Simulation summary

With RPBE, we obtain for the (110) face of Sc5Rh4Si10 [P4/mbm] (remark: on (110), next to Sc) a barrier to splitting adsorbed H2 in RPBE of 0.14 eV and a transition-state energy for splitting H2 in RPBE of -0.01 eV.

Calculations on CuHg2GaTe4 [I-42m] with r²SCAN+rVV10 yield an elongation of the equilibrium shape of 1, a flatness of the equilibrium shape of 1.12, a share of the equilibrium shape on its main form of face of 36.7 %, a mean surface energy of the equilibrium shape of 0.36 J/m², a formation energy of a 5 nm particle of -0.140 eV per atom and a sphericity of the equilibrium shape of 0.93.

With r²SCAN+rVV10, we obtain for Ba2TmGaSe5 [Cmc21] a volume of 28.7 Å³ per atom.

With r²SCAN, we obtain for the (201) face of Y5Au2Si2 [Cmce] a work function of 3.43 eV.